An In atom (bonded to 6 O at 2.10 to 2.36 Å) in amorphous InGaZnO_x (In/Ga/Zn molar ratio 2/1/2) (defect-free, melt-quenched sample 4) was studied in r²SCAN (remark: such values missed their lab check, which had only other elements; a learned potential made the glass), where its QCC C_Q for In-115 equals -214 MHz and its asymmetry parameter of the nuclear quadrupole interaction equals 0.24.
An N atom (in N2, which has no bond to the surface; bonded to N; one of 2 alike) of reacted N2O (split into N2 (with no bond to the surface) and O (on Ge)) on clean Ge(100)-p(2×2) with buckled dimers (adsorbate coverage of 0.78 per nm²) was studied in r²SCAN ΔSCF on r²SCAN+rVV10 geometries (remark: not checked against measurements; other products may be lower), where its N 1s XPS shift, initial-state part (ref. N bonded to N in N2O gas) equals 0.58 eV.
B2 MgAg (Pm-3m) was studied in RPBE + Boltzmann transport with electron-phonon scattering (remark: the same calculation in r2SCAN missed its lab check), where its electron-phonon resistivity ρe-ph at T = 295 K equals 3.94 μΩ-cm and its phonon-limited electron mean free path at 295 K, calculated as ρλ divided by the phonon-limited resistivity equals 24.0 nm.
Within HSE06-D3(BJ)//r²SCAN+rVV10, butylphosphonic acid adsorbed on Si(100)-2×1:H, with a single H on every dimer atom (lateral cell area: 1.18 nm²) (remark: not checked against measurements) is found to have an adsorption energy for molecular (undissociated) adsorption, negative if favorable of -0.80 eV.
Within r²SCAN-D4//ωB97X-D3(BJ), the gas-phase dissociative ionization e⁻ + SiF2(NMe2) → SiF(NMe2)⁺ + F + 2 e⁻ (remark: not checked against measurements) is found to have a thermodynamic threshold (T = 0 K) of 13.33 eV.
NiAl(110)/SiO2(0001) coincidence interface (α-quartz, O-terminated), S on Al site (Γ = 1/1.74 atoms/nm², 15:8 interface supercell, twisted by 30°, SiO2 lattice strained 2.9% and 0.8%) was studied in GGA-PBEsol (remark: the same calculation in r2SCAN missed its lab check; an idealized interface, with no sites tried inside the SiO2; the partner has distorted; a lower, rearranged form isn't counted; the conductor would break within itself first; the fracture surfaces are metastable; the bare oxygen-rich face may have a lower form), where its change in ideal work of separation per segregant atom, Rice-Wang thermodynamic model, segregant on the NiAl fracture surface (negative if embrittling) equals -2.38 eV.
Within RPBE//r²SCAN+rVV10, the etch step (*O)2SiF2 + HF(g) + H2O(g) → (*O)SiF3 + *OH + H2O(g) (HF breaking the Si-O back bond, with H2O as the proton's relay; once the site has reacted with 1 HF) on a-SiO2 with 4.1 OH/nm² (site with one Si atom initially bonded to two F (1.57, 1.58 Å) and two O (1.59, 1.61 Å), 1.45 nm² surface cell) (remark: not checked against measurements; one patch of a glass that a learned potential made; one site of one small amorphous model; the surface is metastable, as it has a lower form) is found to have a joint adsorption energy of both molecules prior to reaction, with negative values for bound states of -0.78 eV, an energy of the separated products relative to the separated reactants of -0.44 eV, a reaction energy from the separated reactants to the adsorbed products, before desorption of -0.54 eV and a product desorption energy of 0.09 eV.
Within r²SCAN+rVV10, polar orthorhombic (Pca21) HfO2 with Ta on 3.12% of the cation sites and N on 1.56% of the anion sites (stress-free, one quasi-random Hf31TaO63N cell, uniform polarization reversal through the tetragonal structure) is found to have a saddle-point volume per cation site of 33.12 Å3 and a calculated bandgap energy (at the transition state) of 4.30 eV.
Within HSE06, interstitial O in amorphous Ga-Zn oxide (Ga:Zn = 1:5) (at a site where it rests at charge 0 as a peroxide ion, with O bonded to Zn at 2.01 Å, Zn at 2.05 Å, Zn at 2.08 Å, and O bonded to Zn at 2.00 Å, Zn at 2.14 Å, Fermi level at the conduction band minimum, against ½O2) (remark: a learned potential made the glass; not checked against measurements, and a related check on crystals missed; a single hole may be bound too weakly; one site in one model; a lower form of another sort isn't counted) is found to have an E^f (q = -1) of 0.22 eV.
Within LDA, perovskite SrHfO3 ((110) film at +2% biaxial strain, space group Pnma) (remark: not checked against measurements) is found to have a ΔE_strain relative to the unstrained structure of 42.8 meV per formula unit and a mean in-plane stress (positive for tension) of 5.4 GPa.
the elementary step Si(CH3)2* + * → SiCH3* + CH3* on Cu(111) was studied in r²SCAN+rVV10//rev-vdW-DF2 (remark: not checked against measurements), where its energy change of the surface reaction, each species adsorbed on its own equals 0.50 eV.
gaseous GeCl2(SMe2) (name: dichloro(dimethyl sulfide)germanium) was studied in binary-encounter-Bethe (BEB) theory on Hartree-Fock orbitals with an ωB97M-V threshold (remark: not checked against measurements), where its total cross section for ionization by electron impact at 70 eV equals 18.8 Å², its total cross section for ionization by electron impact at 100 eV equals 17.9 Å², its total cross section for ionization by electron impact at 200 eV equals 13.7 Å², its total cross section for ionization by electron impact at 500 eV equals 7.80 Å² and its total cross section for ionization by electron impact at 1000 eV equals 4.66 Å².
LaNi intermetallic (Cmcm, No. 63) (a < c < b) was studied in PBEsol + Boltzmann transport with electron-phonon scattering (remark: the same calculation in r2SCAN missed its lab check on Hall coefficients for a constant mean free path; so anisotropic that a polycrystal's value can lie far from the mean), where its normal Hall coefficient at 295 K (low field along a, negative for n-type conduction) equals -1.63 ×10⁻¹⁰ m³/C, its ordinary RH at 295 K (H ∥ b, low-field limit, negative if electron-like) equals 0.683 ×10⁻¹⁰ m³/C, its low-field ordinary RH (295 K, H ∥ c) equals -0.439 ×10⁻¹⁰ m³/C, its direction-averaged ordinary low-field Hall coefficient RH at 295 K (negative for electrons) equals -0.462 ×10⁻¹⁰ m³/C and its phonon-limited Hall mobility at 295 K from direction-averaged transport coefficients equals 1.4 cm2/V·s.
The reaction CoCp2 → Co(C5H5)* + C5H5* (CoCp2 = bis(cyclopentadienyl)cobalt) on bare cobalt(0001) (lateral cell area: 0.84 nm²) was studied in r²SCAN+rVV10 (remark: this method missed its lab check on barriers; crowded by its periodic images; from a constrained structure, not a true saddle; the adsorbed molecule has a nearly broken bond), where its barrier height measured from the adsorbed state equals 0.69 eV.
the reaction TiCl4(g) + 4 SiH4(g) → TiSi2(s) + 2 SiCl2(g) + 8 H2(g) was studied in r²SCAN+rVV10//rev-vdW-DF2 (remark: this method missed its lab check, putting depositions too far uphill), where its reaction energy (electronic) equals 3.18 eV, its Gibbs reaction energy at 200 °C, all gases at 1 bar each equals 0.11 eV, its Gibbs reaction energy at 300 °C, all gases at 1 bar each equals -0.47 eV and its Gibbs reaction energy at 400 °C, all gases at 1 bar each equals -1.06 eV.
Within ωB97M-V//ωB97X-D3(BJ), the gas-phase ion-pair formation e⁻ + Y(SMe)3 → Y(SMe)2⁺ + SMe⁻ + e⁻ (remark: not checked against measurements) is found to have a thermodynamic threshold (T = 0 K) of 7.79 eV.
Within HSE06, Re on Zr's site in monoclinic ZrO2 (P21/c) (in its lowest form at each charge) (remark: the supercell may bias an open shell's anisotropy; not checked against measurements) is found to have a dE_f/dε_∥ ((001) biaxial strain, tension positive, charge state +2, EF = E_VBM) of 176 meV/% and a dE_f/dε (uniaxial stress ∥ [100], tensile ε > 0, q = +2, EF = E_VBM) of 96 meV/%.
Within r²SCAN on HSE06 geometries, the Va_{Si} defect in β-silicon nitride (charge -1, spin 1/2, about C1 symmetry, nucleus: N with 1 N at 1.50 Å and 2 Si at 1.73 to 1.77 Å, part of the defect, 4.01 Å from the atom with the most spin) is found to have a ¹⁴N nuclear quadrupole coupling constant of 7.01 MHz and a ∫(ρ↑ − ρ↓) dV over the atom's Voronoi cell of -0.001 electrons.
Within r²SCAN+rVV10, the reaction (O)2Hf(NEtMe)2* + H2O → (O)2Hf(NEtMe)(OH)* + HNEtMe (co-reactant's ligand exchange; following O-H* + Hf(NEtMe)4 → O-Hf(NEtMe)3* + HNEtMe and then O-H* + O-Hf(NEtMe)3* → (O)2Hf(NEtMe)2* + HNEtMe; the grafted Hf is bonded to three O of the surface) on hydroxylated monoclinic HfO2(-111) with 2.3×10¹⁴ cm⁻² terminal and 2.3×10¹⁴ cm⁻² bridging OH groups (1.31 nm² slab cell) (remark: not checked against measurements) is found to have a precursor-state adsorption energy before reaction (negative = bound) of -1.40 eV, a reaction energy with both reactants and products at infinite separation of 0.04 eV, a reaction energy at the most stable site found, from separated reactants to separated products of -0.71 eV, a reaction energy from separated reactants to adsorbed products, before desorption of -1.34 eV and a desorption energy of the gaseous product of 1.38 eV.
The Be_{Al} defect in magnesium aluminate spinel was studied in r²SCAN with HSE06 band edges (remark: a further charge may be stable; this method missed its lab check), where its highest stable charge q equals 0.00 e and its lower end of the stable charge-state range equals -1 e.
Within r²SCAN+rVV10, a top Hf atom (originally bonded to 6 F) carrying 4 Cl (the surface has 4 F fewer) on HfF4 (100) (lateral cell area of 1.52 nm²) (remark: a state may be metastable) is found to have a Bader charge of the Hf atom of 2.66 e, a summed ligand Bader charge of -2.47 e, an outward displacement of the Hf atom of 0.14 Å, a minimum Hf-surface bond length of 2.06 Å and a number of surface atoms still bonded to the Hf atom of 3.
Within HSE06, Co adatom on free-standing monolayer 2H-MoSe2 (remark: may be a broken-symmetry spin state; such sites, shapes and spins missed their lab check) is found to have a total spin magnetisation (q = -1) of 2 μB.
Within HSE06 on r²SCAN+rVV10 geometries, non-polar orthorhombic (Pbcn) Hf0.5Zr0.5O2 with Nb on 6.25% of the cation sites and N on 3.12% of the anion sites (stress-free, one quasi-random Hf15Zr15Nb2O62N2 cell) (remark: not checked against measurements) is found to have a shift of the highest occupied level from its position in the polar Pca2_1 phase, using anion alignment of -0.10 eV and a ΔEC relative to the polar Pca21 phase (aligned at the anions) of 0.19 eV.
the gas-phase dissociation PCl2(OSiMe3)⁻ → PCl(OSiMe3) + Cl⁻ was studied in ωB97M-V//ωB97X-D3(BJ) (remark: not checked against measurements), where its fragmentation energy at 0 K equals 0.88 eV.